Calculated properties

Calculations on the band of the bend of CH bonded to two C and Ru (the 5th highest in wavenumber of 6 such; one mode per cell) at the reacting site before the step C5H5* → C5H4* + H* (earlier: Cp is adsorbed alone) on adsorbate-free Ru(0001) (1.0 nm² per periodic cell) with PBEsol (remark: not checked against measurements) yield an infrared intensity (per cell, field normal to the surface) of 0.0 km/mol.